Simulation summary

Within DFT (PBEsol), the point defect Fe_Co (q = 0) in Co1 Fe2 in No. 155 (in the iron-rich limit, using a cell of 24 atoms) is found to have a formation enthalpy of -0.05 eV.
Within DFT (PBE), the point defect V_H (q = 0) (11-fold site) in cotunnite-type calcium hydride (in the hydrogen-rich limit, using a cell of 48 atoms) is found to have a formation enthalpy of 1.15 eV.
The point defect V_Ca (q = 0) in γ-calcium sulfate in No. 180 (36-atom supercell, elemental reference states) was studied in PET-OMat-S (machine-learned potential), where its formation enthalpy equals 10.63 eV.
A neutral F interstitial in LiLa4CuO8 in Cmmm (28-atom cell, from the pure elements) was studied in DFT (r2SCAN) (remark: doubtful: it includes the strain energy of another functional's geometry), where its formation enthalpy equals -0.87 eV.
Within DFT (PBEsol), the point defect Fe_Bi (q = 0) in rhombohedral bismuth ferrite in No. 161 (30-atom supercell, elemental reference states) (remark: doubtful: it includes the strain energy of another functional's geometry) is found to have a formation enthalpy of 1.83 eV.
A neutral N vacancy in rock-salt ZrN in Fm-3m (32-atom cell, Zr-rich) was studied in DFT (PBE) (remark: doubtful: it includes the strain energy of another functional's geometry), where its formation enthalpy equals -0.34 eV.
The point defect Ge_Si (q = 0) in C1 Ge2 Si1 in No. 115 (32-atom supercell, elemental reference states) was studied in PET-MAD-S 1.6 (machine-learned potential), where its formation enthalpy equals 0.10 eV.
The point defect V_S (q = 0) in B1 lead sulfide (in the sulfur-rich limit, using a cell of 32 atoms) was studied in MACE-MPA-0 (machine-learned potential), where its formation enthalpy equals 2.09 eV.
Within DFT (PBE), a neutral P interstitial in Al2PAs in R3m (under -1% of biaxial strain in the (0001) plane ({111} on the underlying cubic axes), 28-atom cell, from the pure elements) (remark: doubtful: it includes the strain energy of another functional's geometry) is found to have a formation enthalpy of 3.30 eV.
The point defect Se_i (q = 0) in Pt4 S1 Se3 Te4 in No. 156 (36-atom supercell, elemental reference states) was studied in PET-MAD-S 1.6 (machine-learned potential) (remark: doubtful: it includes the strain energy of another functional's geometry), where its formation enthalpy equals 2.88 eV.
Within DFT-LDA, a neutral O vacancy (site 4 of 5) in Pb2TiHfO6 in Pmm2 (30-atom cell, from the pure elements) is found to have a formation enthalpy of 5.17 eV.
The point defect C_i (q = 0) in silicon-XII (32-atom supercell, elemental reference states) was studied in MACE-MPA-0 (machine-learned potential), where its formation enthalpy equals 1.88 eV.